crystal & system & method & remark & result \\
\hline
gas-phase reaction SiHCl3 + NH3 → SiCl3(NH2) + H2 & - & CCSD(T)//PBE0-D3(BJ) & - & enthalpy of reaction at 298 K -59.1 kJ mol⁻¹ \\
gas-phase reaction RhH(CO)4 + HCOOH → Rh(HCOO)(CO)4 + H2 & - & CCSD(T)//ωB97X-D3(BJ) & the same calculation in ωB97M-V missed its lab check on transition metals' reaction enthalpies & ΔH_rxn at 298 K 50.4 kJ mol⁻¹ \\
gas-phase ligand exchange via proton transfer RhCl(CO)2 + HN(CH3)2 → Rh(N(CH3)2)(CO)2 + HCl & - & PBE0-D3(BJ)//ωB97X-D3(BJ) & the same calculation in ωB97M-V missed its lab check on transition metals' reaction enthalpies & ΔH_rxn at 298 K 63.5 kJ mol⁻¹ \\
gas-phase protolysis Rh(Me-amd)(CO)2 + HCl → RhCl(CO)2 + HMe-amd & HMe-amd: N,N'-dimethylacetamidine, Me-amd: N,N'-dimethylacetamidinate & PBE0-D3(BJ)//ωB97X-D3(BJ) & the same calculation in ωB97M-V missed its lab check on transition metals' reaction enthalpies & ΔH_rxn at 298 K 44.2 kJ mol⁻¹ \\
gas-phase reaction AlH(CH3)2 + HCOOH → AlH(HCOO)(CH3) + CH4 & - & PBE0-D3(BJ)//ωB97X-D3(BJ) & - & ΔH_rxn at 298 K -205.0 kJ mol⁻¹ \\
the gas-phase reaction Al(CH3)3 + SiH3OH → Al(OSiH3)(CH3)2 + CH4 & second reactant: a molecular model of a lone silanol, in its smallest model; surface modeled: silica & r2SCAN-D4//ωB97X-D3(BJ) & not checked against measurements & ΔH_rxn at 298 K -174.9 kJ mol⁻¹ \\
gas-phase reaction SiF3(OMe) → SiHF3 + HCHO & - & ωB97M-V//PBE0-D3(BJ) & not checked against measurements & enthalpy of reaction at 298 K 199.4 kJ mol⁻¹; G(products) − G(reactants) at 298 K and 1 bar 156 kJ mol⁻¹; G(products) − G(reactants) at 500 K and 1 bar 125 kJ mol⁻¹; G(products) − G(reactants) at 700 K and 1 bar 94 kJ mol⁻¹ \\
gas-phase reaction Si(CH3)3(OC(CH3)(CHC(CH3)(O))) → Hacac + Si(CH2)(CH3)2 & Hacac: acetylacetone (enol) & r2SCAN+rVV10//PBE0-D3(BJ) & not checked against measurements & enthalpy of reaction at 298 K 264.8 kJ mol⁻¹ \\
gas-phase reaction Sc(Me-amd)3 + H2O → Sc(OH)(Me-amd)2 + HMe-amd & Me-amd: N,N'-dimethylacetamidinato & PBE0-D3(BJ) & not checked against measurements & enthalpy of reaction at 298 K 14.8 kJ mol⁻¹; ΔrS(298 K, 1 bar) 67 J/(mol K) \\
the gas-phase reaction AlCl2(NHiPr) → AlCl2(NH2) + propene & - & CCSD(T)//PBE0-D3(BJ) & not checked against measurements & enthalpy of reaction at 298 K 62.7 kJ mol⁻¹ \\
gas-phase reaction of Rh(CH2CHCH2)(CO) with HCl giving the oxidative-addition product RhH(CH2CHCH2)Cl(CO) & - & PW6B95-D3(BJ)//ωB97X-D3(BJ) & the same calculation in ωB97M-V missed its lab check on transition metals' reaction enthalpies & ΔH_rxn at 298 K -91.4 kJ mol⁻¹ \\
gas-phase reaction ZrF4 + HCl → ZrClF3 + HF & - & PBE0-D3(BJ)//ωB97X-D3(BJ) & the same calculation in ωB97M-V missed its lab check on transition metals' reaction enthalpies & ΔH_rxn at 298 K 19.5 kJ mol⁻¹ \\